Computed values

Calculations on the gas-phase dissociative ionization e⁻ + ZrCpBr → ZrBr⁺ + Cp + 2 e⁻ with B2GP-PLYP-D3(BJ)//ωB97X-D3(BJ) (remark: not checked against measurements) yield a thermochemical onset at 0 K of 11.63 eV.

Calculations on α-MoO3(010) following HF adsorption on the bare surface to θ = 1.5 nm⁻² (1.29 nm² cell) with r²SCAN+rVV10 (remark: the slab may be too thin) yield a Bader charge state (average net charge) of newly added F attached to 1 H of -0.76 e and a mean bonded F-H interatomic distance, added F attached to 1 H of 0.944 Å.

With ωB97M-V without VV10//ωB97X-D3(BJ), we obtain for gaseous Ru(CO)4 (name: tetracarbonylruthenium) (remark: not checked against measurements) a mean electronic polarisability at zero frequency of 15.3 Å³.

Calculations on a N self-interstitial next to a N self-interstitial (N(i)–N(i)) in wurtzite GaN (in its lowest form at each charge) with DFT (r2SCAN) (remark: not checked against measurements) yield a defect relaxation volume in charge state +2 at E_F = E_VBM of 21.4 Å³, a ΔV_rel (q = +2, E_F = E_C) of 32.9 Å³, a gradient of formation energy against tensile biaxial strain, (001) plane, charge +2, p-type limit (E_F at VBM) of -635 meV/%, a minimum ∂E_form/∂ε over orientations, uniaxial tension along [100] with lateral relaxation, charge state +2, Fermi level at E_v of -282 meV/% and an upper limit over orientations of the formation energy vs. tensile strain slope, uniaxial stress along [100], charge +2, Fermi energy at the valence band edge of -80 meV/%.

With transition-state theory on rev-vdW-DF2//r²SCAN+rVV10 (no better than guessing on published processes), we obtain for the initial uptake of MoCl5 after the inhibitor acetylacetone (enol) (100 Pa; a full layer wherever it stays) on bare Co(0001) surface relative to amorphous SiO2 with 4.1 OH nm⁻² (precursor at 10 Pa) (remark: this method missed its lab check on sticking probabilities; first steps on ideal surfaces, not a film's selectivity; one patch of a glass that a learned potential made; the slab has a lower form; this approach missed its lab check on selectivity; uptake on Co(0001) is rough; uptake on SiO2 may be too low) a log10 of the uptake selectivity for Co(0001) over SiO2 (ratio of rates) at 550 °C of 2.8.

Calculations on Mo(CH3)Cl3* + H* -> MoCl3* + CH4* on Mo (110) with harmonic transition-state theory on optB88-vdW//rev-vdW-DF2 (remark: the same calculation in rev-vdW-DF2 missed its lab check on barriers; a bond is so stretched that an adsorbate may be little more than its pieces; probably too high; only an estimate, as no saddle converged; further bonds break past the saddle) yield a log10 of the forward rate constant in site⁻¹ s⁻¹ at 200 °C and unit coverages of 1.1, a log10 of the forward rate constant in site⁻¹ s⁻¹ at 300 °C and unit coverages of 3.4 and a log10 of the forward rate constant in site⁻¹ s⁻¹ at 400 °C and unit coverages of 5.0.

Calculations on the reaction of HF with Si(CH2SiH3)(OH)2–NHSiH3 (model compound for SiCN) that cleaves the Si–N linkage in aqueous solution (3 further explicit waters, etchant at 1 mol/L, associative path) with LC-ωPBE-D3(BJ)/SMD//B3LYP-D4 (remark: this method missed its lab check; the change with temperature is unreliable; ωB97M-V's Si-N barriers are far below those from measured etch rates) yield a log10 k (Eyring, per bond, k in s⁻¹, 80 °C, 1 M etchant) of 3.4.

With RPBE//rev-vdW-DF2, we obtain for the reaction CNH2* → NH2* + C* on Al-terminated θ-CuAl2(001) (remark: not checked against measurements) a reaction energy relative to isolated adsorbed species, without coadsorbate interactions of -1.05 eV.

Calculations on the vaporization of solid Cu(OAc) according to 2 Cu(OAc)(s) → Cu2C4H6O4(g) (chain structure, space group P21/m, 4 formula units per primitive cell) with PBE0-D4//rev-vdW-DF2 (remark: the same calculation in rev-vdW-DF2 missed its lab check on differences between like compounds; a free molecule has an imaginary mode) yield an electronic energy change on sublimation (no vibrational terms) of 138.7 kJ mol⁻¹ and a ΔH_sub(298 K) of 132.8 kJ mol⁻¹.

Calculations on interstitial Cu in amorphous Zr61Ni39 (relaxed from the largest voids, mean over sites) with DFT (r2SCAN) (remark: not checked against measurements; a learned potential made the glass; some hops end in hardly any well) yield an E_sol(TS) of the lowest-barrier hop, ref. bulk Cu of 0.70 eV.

Calculations on amorphous indium zinc oxide (1:1 In:Zn) with one O replaced by F (at an O site originally bonded to Zn at 1.86 Å, Zn at 1.88 Å, In at 2.07 Å) with DFT (r2SCAN) (remark: a learned potential made the glass; not checked against measurements; one site in one model; in a larger cell the conduction band may take its electrons) yield a (−/+) transition level below the conduction band of -0.80 eV.

Calculations on a surface N atom (bonded to 5 Ti, and to Si of the adsorbate; 0.3 Å above the adsorbate-free surface's top heavy atom) beside the adsorbed product of the step SiMe3(NMe2) → SiMe3* + NMe2* on bare TiN(100) surface (coverage 0.86 per nm²) with RPBE ΔSCF on r²SCAN+rVV10 geometries (remark: its lab check passed, but had no case like this; the product may have lower forms) yield a N 1s core-level binding energy relative to E_F (calibrated against one experimental peak) of 397.55 eV and a nitrogen 1s core-electron binding energy shift (ΔCEBE) from the same level in the substrate of 0.33 eV.